First-principles data

According to PET-OMat-S (machine-learned potential), MnFe2Pt2Ni5 (P4mm) (remark: without LO-TO splitting) has a maximum zone-center phonon frequency (no LO-TO splitting) of 266 cm-1.
At the DFT-r2SCAN level, Zn2SnSiO6 (R3) shows a D_calc of 6.306 g/cm^3, a mean NN distance of 1.863 angstrom, an a-axis length of 5.069 angstrom, a cell parameter along the c axis of 13.26 angstrom and an average Si-site bond length (6 nearest neighbors) of 1.809 angstrom.
At the DFT-r2SCAN level, Ti5Pt (C2/m) shows a Debye temperature Θ_D from the average sound velocity of 368.1 K.
According to MACE-MPA-0 (machine-learned potential), AgCu4NiSn2 (Pmm2) has a bulk elastic modulus of 100 GPa.
According to DFT-PBEsol, BaAu2SiS3Se (C2) (C2 configuration, 50% heteroatomic pairs) has a hole effective mass m_h* harmonically averaged over directions of 0.366 mₑ and a relative energy vs. the P1 ordering with 50% heteroatomic pairs of -0.800 meV atom⁻¹.
According to DFT-PBEsol, CuSnBi (P-43m) has an enthalpy of formation of 0.1 eV/atom.
At the MACE-MPA-0 (machine-learned potential) level, Ti4AuAsC2 (P-6m2) shows a lowest zone-center optical phonon frequency (negative if imaginary) of 63.55 cm-1.
According to DFT-HSE06, CsKMoBr6 (F-43m) has a total magnetic moment per atom of 0.2 μB per atom.
At the optB88-vdW level, CoNi5In2 (I4/mmm) (remark: doubtful: it includes the strain energy of another functional's geometry) shows an enthalpy of formation of 0.1 eV/atom.
At the r2SCAN+rVV10 level, NiSn8 (P-62m) shows an enthalpy of formation of 0.1 eV/atom.
At the DFT-PBEsol level, HgInAsSe (R3m) (+2.25% shear deformation between [1-100] and [11-20]) shows a mean NN distance of 2.602 angstrom, a shortest Se–neighbor distance in the first coordination shell of 2.632 angstrom and a d_max from Se to its first coordination shell of 2.709 angstrom.
At the DFT-PBEsol level, K2Ru4As3P (Amm2) shows a calculated band gap of 0.0 eV.
According to MACE-MPA-0 (machine-learned potential), GdAgOTe (P4/nmm) has an enthalpy of formation of -1.9 eV/atom.
At the HSE03 level, Fe13CoIr2 (P4/mmm) shows an atomic volume of 13 A^3/atom.
At the DFT-HSE06 level, V4Rh4As3P (Pm) shows a calculated band gap of 0.0 eV.
According to DFT-PBEsol, CaHfSe3 (Amm2) has a reflectivity at 589 nm of 38.69 %, a refractive index at 589 nm of 3.745, an extinction coefficient κ (λ = 589 nm) of 1.386, a refractive index at 193 nm of 1.759 and an extinction coefficient κ (λ = 193 nm) of 1.893.